[HSE06] MgO (magnesium oxide), vanadium-for-Mg substitution, charge +2, spin 1/2, about D4h symmetry, nucleus: V with 6 O at 1.90 to 1.99 Å, part of the defect and with the most spin (remark: transition-metal guests' couplings missed their lab check; the orbital term is left out, and may be large): principal ⁵¹V hyperfine value (smallest in size) = -12.5 MHz, principal ⁵¹V hyperfine value (middle in size) = -12.5 MHz, principal ⁵¹V hyperfine value (largest in size) = -346 MHz, core-polarization part of the isotropic ⁵¹V hyperfine coupling = -246 MHz